First-principles data

Within r²SCAN+U, FeZr3F15 in R-3c is found to have a shear modulus of 57.0 GPa, a Young's modulus of 145 GPa, a Poisson ratio of 0.27, a density of 4.48 g/cm³, a hydrostatic bulk modulus of 102 GPa and a universal anisotropy index of 2.6.